DFT results

1. H/Ge(100)-(2×1) with H-Ge-Ge-H dimers, etch step (*Ge)2(*GeH)GeH + H2(g) → (*Ge)(*GeH)GeH2 + *GeH (H2 breaking the Ge-Ge back bond), 1.28 nm² cell: r²SCAN+rVV10 zero-point correction to the activation barrier (from the adsorbed state) 0.00 eV, zero-point correction to the transition-state energy (relative to the separated reactants) 0.03 eV, zero-point correction to the adsorption energy before reaction 0.04 eV, zero-point correction to the reaction energy (from the separated reactants to the product) 0.13 eV
2. amorphous Si3N4 with 4.3 NH2 and 4.3 NH per 100 Å² of surface, reaction Mo(CO)6 → Mo(CO)5* + CO at a full inhibitor layer of butylamine (bound by BuNH2 → C4H11N*; 1.7 per nm²), 1.16 nm² cell, gas at 10 Pa: transition-state theory on ωB97M-V//r²SCAN+rVV10 (remark: not checked against measurements; its edge-sharing tetrahedra may be unusually reactive; one patch of a glass that a learned potential made; the reference layer relaxed to a lower form; the slab has a lower form; with estimated vibrations) Arrhenius activation energy of the reaction from the adsorbed state (250 °C) 1.09 eV, log10 of the rate constant of the reaction from the adsorbed state in s⁻¹ (250 °C) 2.0, log10 of the reverse rate constant in s⁻¹ (250 °C) 4.1, Arrhenius activation energy of desorption of the gaseous product (250 °C) 0.16 eV, log10 of the rate constant of desorption of the gaseous product in s⁻¹ (250 °C) 12.8, log10 of the reaction probability per collision (250 °C) -9.2
3. otherwise H-passivated Si(001)-(2×1) surface, band of the antisymmetric Si-H stretch of SiH3 bonded to Ge (2 modes per cell) at the reacting site after the step SiH3CH3(g) → SiH3* + CH3* (at the two atoms of one dimer (bare Ge and bare Ge)), 2.4 nm² cell: DFT-PBEsol (remark: not checked against measurements; the product may have lower forms) infrared intensity (per cell, field normal to the surface) 3.2 km/mol
4. elementary step SiHOC(CF3)(CHC(CF3)(O))* → SiH* + hfac* over Rh(211), hfac: hexafluoroacetylacetonate: harmonic transition-state theory on rev-vdW-DF2 (remark: this method missed its lab check on barriers; a lower path, on which other bonds change too, may exist; the saddle is mainly another motion than the bond's breaking) log10 of the forward rate constant in s⁻¹ (200 °C) 2.8, log10 of the forward rate constant in s⁻¹ (300 °C) 4.4, log10 of the forward rate constant in s⁻¹ (400 °C) 5.6, log10 of the backward rate constant in s⁻¹ (300 °C, per site at unit coverages) 0.2
5. diamond-structure Ge (Fd-3m) in which C replaces 1.85% of the atoms (N_C = 8.1×10²⁰ cm⁻³), periodic array of neutral dopants, at the undoped r2SCAN lattice, site symmetry -43m: DFT-r2SCAN (remark: not checked against measurements) mean nearest-neighbor distance of C 2.143 Å, displacement of C from the lattice site 0.00 Å, mean nearest-neighbor distance of the replaced atom in the undoped host 2.458 Å
6. (010) 180° domain wall in orthorhombic Pca21 ZrO2, with the tetragonal pattern reversed and the polar layers shifted by half a cell, strained across the polar axis by -3% along a and 0% along b: DFT-r2SCAN (remark: not checked against measurements; the cell's two walls differ; a lower form on the path isn't counted) wall energy 192.5 mJ/m², barrier for the whole wall to move one step (with oxygen staying in its cation tetrahedron) 146.6 mJ/m²
7. polar o-phase HfO2 (Pca2_1) doped with La on 6.25% of cation sites, with 1.56% of the O sites vacant for charge compensation and a further 3.12% vacant uncompensated, stress-free, one quasi-random Hf30La2O61 cell: DFT (LDA) (remark: not checked against measurements) calculated band gap (counting any defect levels) 0.3 eV
8. non-crystalline In-Zn oxide of metal composition In:Zn = 2:1, In atom (bonded to 5 O; 3.75 Å from the defect) at interstitial H (charge -1; as H on metal; nearest metals Zn at 1.7 Å, In at 1.8 Å, Zn at 3.0 Å, In at 3.2 Å and In at 3.3 Å): DFT-r2SCAN (remark: not checked against measurements; a learned potential made the glass; usually not the lowest form at this charge; without the cell's charged background, about 0.2 eV higher per unit of positive charge; with the core hole its sign may differ) initial-state In 1s binding-energy shift (relative to its element's mean in the defect-free film) -0.10 eV, initial-state In 1s binding-energy shift (relative to the same atom without the defect) 0.02 eV
9. rutile TiO2 with 1 Mg for Ti and 1 W for Ti in 8 formula units, lowest arrangement found, stress-free, space group P1: HSE06 on r²SCAN+rVV10 geometries (remark: not checked against measurements) calculated band gap 3.4 eV
10. polar orthorhombic (Pca21) ZrO2 with Al on 6.25% of the cation sites, Ce on 3.12% of the cation sites and compensating vacancies on 1.56% of the O sites, stress-free, one quasi-random Zr29Al2CeO63 cell, single domain, axis 1 the long one and 3 along the polarization as counted from fluorite: DFT-PBEsol (remark: not checked against measurements) piezoelectric constant d33 -3.3 pm/V, piezoelectric constant d31 -1.4 pm/V, piezoelectric constant d32 -3.1 pm/V, piezoelectric constant d15 -2.3 pm/V, piezoelectric constant d24 11.8 pm/V, piezoelectric constant d33,f of a clamped film (along c) -4.74 pm/V
11. Ir in Fm-3m, free-standing (110) slab, 1.09 nm thick,, 8 atomic layers, with 9.5 F atoms/nm² adsorbed in an ordered layer on the top face, 300 K, current along [001]: PBEsol on rescaled r²SCAN geometries (remark: not checked against measurements; functionals differ widely on its moments) ballistic conductance per width 12.6 G₀/nm, ballistic conductance per cross-sectional area 0.898 ×10¹⁵ S/m², ratio to the bulk's ballistic conductance per area 0.436, ratio to the bulk's conductivity (at the same constant relaxation time) 0.194
12. conversion of H2O* + Cl* into HCl* + OH* on the Si-terminated PtSi(011) slab (bulk cell with b < a < c): harmonic transition-state theory on RPBE//rev-vdW-DF2 (remark: a lower minimum lies just before the saddle) log10 of the forward rate constant in s⁻¹ (200 °C, per site at unit coverages) 10.3, log10 of the forward rate constant in s⁻¹ (300 °C, per site at unit coverages) 10.7, log10 of the forward rate constant in s⁻¹ (400 °C, per site at unit coverages) 10.9
13. diffusion of the Mo vacancy along the coincidence interface of tetragonal MoSi2(110) with Ta-terminated WC-type TaN(0001), matched at 4:9 surface cells, rotated by 0.1°, TaN strained by 2.8% and 2.5%: DFT-PBEsol (remark: the same calculation in r2SCAN missed its lab check; an idealized interface) migration barrier (along [-111]) 3.70 eV, migration barrier (in the plane, perpendicular to [-111]) 3.70 eV, migration barrier in the easiest direction minus the bulk's -1.92 eV, migration barrier in the easiest direction minus the bulk's, plus the segregation energy -4.04 eV
14. interstitial C at the Al3Sc(111)/Ta-terminated WC-type TaN(0001) interface, one solute atom per 0.87 nm², matched at 1:4 surface cells, rotated by 0°, TaN strained by -1.6% and -1.6%: DFT-PBEsol (remark: not checked against measurements; an idealized interface, with no sites tried inside the TaN) segregation energy from an interstitial site in bulk Al3Sc (negative if bound) (most stable site) -0.72 eV
15. tetragonal perovskite BaO3Ti, W_Ba: DD-RSH-CAM (remark: the perfect host is probably unstable at 0 K) zero phonon line (hole capture at charge +3) 2.71 eV, relaxation energy (hole capture at charge +3) 0.91 eV, mean phonon energy (hole capture at charge +3) 81 meV, classical barrier to nonradiative capture (hole capture at charge +3) 0.90 eV, emission peak if radiative (hole capture at charge +3) 1.81 eV, emission width at 300 K (hole capture at charge +3) 0.67 eV
16. monoclinic HfO2 in P21/c, P on Hf's site, charge -1, P relaxed off the site, no free-carrier scattering, 1e20 defects/cm³, 300 K, relaxation-time approximation: HSE06 (partly with r²SCAN force constants) + T-matrix and Boltzmann transport (remark: the same calculation in r2SCAN missed its lab check on dopants that give free carriers; the defect's scattering is probably a little low; the host's anharmonic force constants fit less well than usual) phonon frequency (below which 50% of the heat is carried) 2.1 THz, phonon mean free path (below which 50% of the heat is carried) 40 nm
17. amorphous 1:3:2 indium-gallium-zinc oxide, Ga atom (bonded to 4 O; 3.97 Å from the defect) at an O vacancy holding one H (charge +1; as H on metal; the missing O was bonded to 2 Ga and 1 Zn; nearest metals Ga at 1.7 Å, Zn at 1.9 Å, Ga at 2.1 Å, Ga at 2.9 Å and In at 3.5 Å): DFT-r2SCAN (remark: such values missed their lab check; a learned potential made the glass; the sign means little, as η is near 1) quadrupole coupling C_Q of ⁷¹Ga -14.7 MHz, field-gradient asymmetry η 0.97
18. V_O with 2 added H near the a-HfO2/a-InGa3Zn2O8 interface, 2.5 Å into the amorphous InGa3Zn2O8 from interface 1: HISS (remark: one site in one model; the glass itself may hold the carrier; the passivant doesn't stay bonded at the defect; includes a wider rearrangement of the stack; the same calculation in HSE06 missed its lab check) transition level above valence band of amorphous InGa3Zn2O8 (+4/+2) 3.34 eV
19. Si-N bond-breaking reaction in wet etching of silicon nitride by aqueous HF plus H3O⁺ (cluster model Si(OH)3-NHSiH3), 3 further explicit waters, etchant at 1 mol/L, its parts already together, associative path: r²SCAN-D4/SMD//B3LYP-D4 (remark: this method missed its lab check; the change with temperature is unreliable; ωB97M-V's Si-N barriers are far below those from measured etch rates) log10 of the Eyring rate per bond in s⁻¹ (80 °C, 1 mol/L of preassociated etchant) 7.2
20. hexagonal GaN, Ir_i, net spin 1 μB at charge 0 and 0 μB at charge -1: DFT-HSE06 mass-weighted displacement ΔQ between the charge states (0/-1) 1.27 amu^½ Å, largest displacement of an atom between the charge states (0/-1) 0.13 Å
21. low-density a-InGaZnO4 (ρ = 5.53 g/cm³), In atom (with a share of the trapped electrons; neighbours O at 2.09, 2.12, 2.14 and 2.23 Å; nearest metal In at 2.77 Å; 5.63 Å from the defect) at interstitial H (charge -1; as a hydroxyl; nearest metals Zn at 2.4 Å, Zn at 2.4 Å, Ga at 2.5 Å, In at 2.9 Å and Ga at 2.9 Å): HSE06 on r²SCAN geometries (remark: such values missed their lab check, which had only other elements; a learned potential made the glass; metals trap two of the electrons, and in HSE06 such forms are almost never as stable as charge +1; includes a lasting rearrangement of the glass) quadrupole coupling C_Q of ¹¹⁵In 416 MHz, field-gradient asymmetry η 0.29
22. gas-phase reaction SnBr3 → SnBr2 + Br: a collision-limit estimate on r²SCAN-D4//PBE0-D3(BJ) (remark: not checked against measurements) log10 of an upper bound on the high-pressure rate constant in s⁻¹ (200 °C) -1.3, log10 of an upper bound on the high-pressure rate constant in s⁻¹ (300 °C) 1.8, log10 of an upper bound on the high-pressure rate constant in s⁻¹ (400 °C) 4.0
23. InSb in F-43m, silicon replacing antimony at the intrinsic stacking fault on the (111) plane, charge -1: PBEsol on rescaled r²SCAN geometries (VASP) (remark: not checked against measurements; uncertain by about 0.005 eV from the potential step across the fault) segregation energy (on the site nearest the fault plane, negative if bound, from the side of the polar fault on which the guest's energy is lower) 0.040 eV, segregation energy (on the lowest site near the fault, negative if bound, from the side of the polar fault on which the guest's energy is lower) 0.012 eV
24. gaseous MoO2Cl(OEt), name: chloro(ethoxo)dioxomolybdenum: B2GP-PLYP-D3(BJ)//ωB97X-D3(BJ) (remark: not checked against measurements; the ion is at best metastable) adiabatic ionization energy 10.48 eV
25. gas-phase reaction Ta(NEt)Cl3 → Ta(NEt)Cl2 + Cl: a collision-limit estimate on PBE0-D3(BJ) (remark: not checked against measurements) log10 of an upper bound on the high-pressure rate constant in s⁻¹ (200 °C) -34.9, log10 of an upper bound on the high-pressure rate constant in s⁻¹ (300 °C) -25.8, log10 of an upper bound on the high-pressure rate constant in s⁻¹ (400 °C) -19.4
26. SiCl3F* decomposition to SiCl3* + F* on the Si termination of C49-TiSi2(021) in the a < c < b cell setting: RPBE//rev-vdW-DF2 (remark: DFT didn't follow the whole path; the reactant is unbound in this method, so this means little) activation barrier from the adsorbed reactant 0.87 eV
27. Si(001)-(2×1)-H surface, reaction Si2H6(g) + H* → SiH3* + SiH4(g) (exchange with a surface group; the two bonds swap partners) at a surface Ge atom next to Ge, 2.36 nm² cell: transition-state theory on rev-vdW-DF2//r²SCAN+rVV10 (remark: not checked against measurements) log10 of the rate of crossing the barrier in s⁻¹ (from the gas at 1 Torr, per free site, 400 °C) -10.4, log10 of the rate of crossing the barrier in s⁻¹ (from the gas at 1 Torr, per free site, 600 °C) -7.2, log10 of the rate of crossing the barrier in s⁻¹ (from the gas at 1 Torr, per free site, 800 °C) -5.2, log10 of the rate of crossing the barrier in s⁻¹ (from the gas at 1 Torr, per free site, 1000 °C) -3.8, log10 of the rate constant of crossing the barrier in s⁻¹ (from the adsorbed state, 400 °C) -2.0, log10 of the rate constant of crossing the barrier in s⁻¹ (from the adsorbed state, 600 °C) 1.6
28. Cl at the Σ7(321)[-111] symmetric tilt GB in bcc Mo, interstitial, 1.08 solute atoms per nm²: r²SCAN + Landauer transport (remark: this method missed its lab check on pure metals' clean boundaries; may not be converged) specific resistance added to the clean boundary's 0.054 fΩ m², specific resistance 0.821 fΩ m², mean electron reflection probability 49.4 %, Landauer conductance per area 0.6024 ×10¹⁵ S/m²
29. organosilicate glass (SiCOH) with one methyl group to three Si (modelled as Si30C10O55H30), reaction Si-O + NH3 → Si-NH2 + H-O of one molecule with one Si-O bond, lowest found in a search over such bonds: rev-vdW-DF2 on r²SCAN+rVV10 geometries (remark: barely checked against measurements; the glass is a bond-switching model; probably about 0.2 eV too low, to judge by coupled cluster on molecules) transition-state energy (relative to the free gas and the empty glass) 0.56 eV
30. [TeO(HO2)(OH)4]⁻(aq), octahedral, singlet, ligand bound by 1 O, protonated at O; ligand, in any protonation state: peroxide: B3LYP-D4/C-PCM with no outer waters bond length from Te to the ligand's O 2.090 Å, bond length from Te to oxo 1.849 Å, shortest bond length from Te to hydroxide 1.986 Å, longest bond length from Te to hydroxide 2.012 Å
31. Br2 adsorbed on hydroxylated α-Al2O3(0001), with 15.3 bridging OH per nm², coverage 0.73 per nm², intact: r²SCAN+rVV10 deformation energy of the surface 0.10 eV, deformation energy of the adsorbate 0.06 eV, interaction energy of the deformed adsorbate and surface -0.94 eV, nonlocal dispersion term of the adsorption energy -0.18 eV, zero-point energy change on adsorption 0.02 eV, highest harmonic wavenumber of the adsorbate 263 cm-1
32. clean (0001) surface of ruthenium, C atom (in C10H9Ru; bonded to H, 2 C and Ru; one of 7 alike) of the adsorbed product of the step RuCp2 → C10H9Ru* + H* (RuCp2 dissociates at a C-H bond of a ring), coverage 0.99 per nm²: PBEsol ΔSCF on r²SCAN+rVV10 geometries (remark: not checked against measurements; the product may have lower forms; the hole is probably overscreened in this small cell; a charge-transfer final state, so the main line may lie higher) core-level C 1s binding-energy shift (relative to C bonded to H, 2 C and Ru in gaseous RuCp2, after adding the adsorbate-free surface's work function) -0.13 eV